Calculated properties

C4H6N4O3Se2 (space group P-1, No. 2), -0.8% biaxial strain in the (100) plane by r2SCAN+D3(BJ) => calculated minimum direct energy gap 3.418 eV